Q: What does ωB97X-D3(BJ) give for the gas-phase ligand exchange Co(CH2CHCH2)(CO)3 + Zn(C2H5)2 → Co(C2H5)(CO)3 + Zn(CH2CHCH2)(C2H5)?
A: The Co–C internuclear separation for the new bond in the first-listed product is 1.95 Å, the Co-C Mayer BO (bond formed, product 1) is 0.90, the q_Hirshfeld(Co) in product 1 is -0.03 e, the length of the new zinc–carbon bond in the second reaction product is 1.96 Å, the MBO of the newly formed Zn–C bond in product 2 is 1.02 and the Hirshfeld charge on Zn in the second product is 0.49 e.

Task: estimate the ωB97X-D3(BJ) result for the product complex of the gas-phase reaction CoCp2 + Si(OH)4 → Co(OSi(OH)3)Cp + CpH (doublet; second reactant: a molecular model of a silanol, in a model with no Si-H; surface modeled: silica).
Answer: r(Co–C) of the scissile bond 2.11 Å, MBO(Co–C) for the bond broken during the reaction 1.08, r(H–O) of the scissile bond 4.55 Å, MBO(H–O) for the bond broken during the reaction 0.00, Co–O distance (bond formed in the reaction) 1.84 Å and Co-O MBO (bond formed on reaction) 0.69

Task: estimate the ωB97X-D3(BJ) result for gaseous Co(CO)(NO)(PH3)⁺ (doublet, cation of: carbonyl(nitrosyl)(phosphine)cobalt).
Answer: Co-C internuclear distance 1.940 Å, Co-N internuclear distance 1.776 Å, Co-P internuclear distance 2.334 Å, angle subtended at Co by C and N 125 °, angle subtended at Co by C and P 103 ° and angle subtended at Co by N and P 132 °

Q: What does ωB97X-D3(BJ) give for gaseous Co(CO)2(NO)(NCMe)⁻ (doublet, anion of: (acetonitrile)dicarbonyl(nitrosyl)cobalt) (remark: the ion is at best metastable)?
A: The Co(center)–C(ligand) distance is 1.764 Å, the shortest Co–N bond length (central atom to ligand) is 1.834 Å, the longest center-to-ligand Co–N distance is 2.023 Å, the bond angle ∠(C–Co–C) is 100 °, the smallest C–Co–N valence angle is 114 ° and the maximum bond angle θ(C-Co-N) is 118 °.

Task: estimate the ωB97X-D3(BJ) result for the gas-phase Co(CH2CHCH2)(CO)3 + Si2H6 silylation product complex before separation into Co(SiH3)(CO)3 and SiH3CH2CHCH2 (singlet).
Answer: r(Co–C) of the scissile bond 2.08 Å, MBO(Co–C) for the bond broken during the reaction 1.16, breaking Si–Si bond length 4.82 Å, Mayer index for the Si–Si bond that undergoes scission 0.00, Co–Si distance (bond formed in the reaction) 2.29 Å and Co-Si MBO (bond formed on reaction) 0.81

Task: estimate the ωB97X-D3(BJ) result for the gas-phase reaction CoCp(CO)2 + SiCl(OSiH3)3 → CoCl(CO)2 + Si(OSiH3)3(cyclo[CHCHCHCHCH]) (second reactant: a molecular model of a chloride; surface modeled: silica).
Answer: first reactant's reacting Co–C bond length 2.06 Å, MBO of the reacting Co–C bond in reactant 1 2.08, Hirshfeld charge of Co in the first reactant 0.00 e, d(Si–Cl) of the reacting bond in the second reactant 2.06 Å, Mayer bond order of the reacting Si-Cl bond in the second reactant 1.12 and Hirshfeld partial charge on Si at the reaction site of the second reactant 0.57 e

Q: What does ωB97X-D3(BJ) give for gaseous CoMe2 (name: dimethylcobalt)?
A: The Co(center)–C(ligand) distance is 1.986 Å and the bond angle ∠(C–Co–C) is 147 °.

Q: What does ωB97X-D3(BJ) give for gaseous Co(CO)3⁻ (singlet, anion of: tricarbonylcobalt)?
A: The Co(center)–C(ligand) distance is 1.740 Å and the bond angle ∠(C–Co–C) is 117 °.